Calculated properties

## δ-WN, neutral vacancy on the tungsten sublattice (VW), 36-site supercell, μ_W at the W-rich limit
RPBE results
remark: doubtful: it includes the strain energy of another functional's geometry
formation energy: -3.7 eV

## Nb2CN in R-3m, neutral C vacancy, 28-atom cell, from the pure elements
GGA-PBE results
remark: doubtful: it includes the strain energy of another functional's geometry
formation energy: 0.7 eV

## tsumoite (BiTe), neutral carbon interstitial (C_i), 36-site supercell, μ_Bi at the Bi-rich limit
MACE-MPA-0+D3(BJ) (machine-learned potential) results
formation energy: 3.8 eV

## ZrTaIr2Si2 in Pmn21, neutral silicon-on-iridium antisite (SiIr) (site 2 of 2), 24-atom supercell, elemental reference states
r²SCAN+SOC results
remark: doubtful: it includes the strain energy of another functional's geometry
formation energy: 2.3 eV

## PbGe in F-43m, neutral germanium-on-lead antisite (GePb), 32-site supercell, μ_Pb at the Pb-rich limit
PET-OMat-S (machine-learned potential) results
formation energy: -0.7 eV

## In3Al2As5 in R3m, neutral indium-on-aluminum antisite (InAl) (site 1 of 2), 40-atom supercell, elemental reference states
GGA-PBEsol results
formation energy: 0.4 eV

## AlBNAs in Cm, neutral aluminum-on-arsenic antisite (AlAs), -1.5% biaxial epitaxial strain on (10-10) (ordered-phase indexing), 36-atom simulation cell, elemental phases as reference
GGA-PBEsol results
formation energy: 2.5 eV

## ZrS2, neutral vacancy on the sulfur sublattice (VS) in a sheet, 36-site supercell, μ_S at the S-rich limit
GGA-PBEsol results
formation energy: 2.8 eV

## Ti4Si3Ge in P2/m, neutral vacancy on the silicon sublattice (VSi) (site 1 of 3), 32-atom supercell, elemental reference states
PET-OMAD-S (machine-learned potential) results
formation energy: 2.1 eV

## Ge3Si3N8 in R3, neutral vacancy on the nitrogen sublattice (VN) (next to 2 Ge and 1 Si), 28-atom supercell, elemental reference states
PBE+D3 results
remark: doubtful: it includes the strain energy of another functional's geometry
formation energy: 3.1 eV

## CuInSn2P4 in I-4, neutral In vacancy, 32-atom cell, from the pure elements
GGA-PBEsol results
formation energy: 3.1 eV

## L12 Fe3Ni in Pm-3m, neutral O interstitial, 32-atom cell, Ni-rich
GGA-PBEsol results
formation energy: -0.5 eV

## chalcopyrite CuInSe2, neutral copper-on-indium antisite (CuIn), 32-atom supercell, elemental reference states
MACE-MPA-0+D3(BJ) (machine-learned potential) results
formation energy: 1.1 eV

## Sn2Ge3Si3 in Pm, neutral Sn-on-Si antisite (next to 1 Ge and 3 Sn), 32-atom cell, from the pure elements
SevenNet-0 (machine-learned potential) results
formation energy: 0.2 eV

## WSTe in P-6m2, neutral tellurium-on-tungsten antisite (TeW) (next to 6 S), 24-atom supercell, elemental reference states
MACE-MPA-0+D3(BJ) (machine-learned potential) results
formation energy: 3.6 eV

## InP, neutral vacancy on the phosphorus sublattice (VP), 32-site supercell, μ_P at the P-rich limit
PET-OMat-S (machine-learned potential) results
formation energy: 2.2 eV